Computed values

When perovskite LaScO3 ((001) film at -2% biaxial strain, space group P21/m) is calculated with DFT-PBEsol (remark: not checked against measurements), the strain energy referenced to the fully relaxed, stress-free cell is 47.5 meV per formula unit and the mean of the two in-plane principal stresses (tension taken as positive) is -6.1 GPa.

We ran r²SCAN+rVV10 on Hf-doped rutile TiO2 (1 Hf replacing Ti in 8 formula units) (epitaxial (110) film fully strained on RuO2, monoclinic Cm phase) (remark: not checked against measurements; for one orientation of the dopants; its symmetry isn't settled) and found that its strain energy referenced to the fully relaxed, stress-free cell is 76.3 meV per formula unit, its mean of the two in-plane principal stresses (tension taken as positive) is 1.2 GPa, its imposed in-plane lattice strain via the basal cell edge (+ = tensile) is -3.35 % and its in-plane strain ε_∥ applied via c (> 0 for tension) is 4.00 %.